Computed values

crystal, space group, case, method, remark, result
tetragonal Ir₃Ti₅, "P4/mmm, No. 123", -, HSE06, without LO-TO splitting, top optical phonon 365 cm-1
orthorhombic C₂GeSi₇, "Imm2, No. 44", -, r²SCAN, -, density of states within about 0.2 eV of the Fermi level 0.045 states/eV per atom; shear modulus (Hill average) 85.46 GPa; Young's modulus (Hill average) 207.1 GPa; Poisson's ratio (Hill average) 0.212; Vickers hardness (empirical estimate) 12.90 GPa; longitudinal speed of sound in a polycrystal 8.787 km/s
chi-Co₃W, -, "+3% biaxial strain in (101̄0), no Poisson relaxation", CHGNet 0.3.0 (machine-learned potential), -, "energy relative to the unstrained cell 31.10 meV/atom; mean in-plane stress, positive in tension 13.47 GPa"
trigonal AlGa₂InAs₄, "P3m1, No. 156", -, r²SCAN, -, lowest optical phonon at the zone centre (negative if imaginary) 43.13 cm⁻¹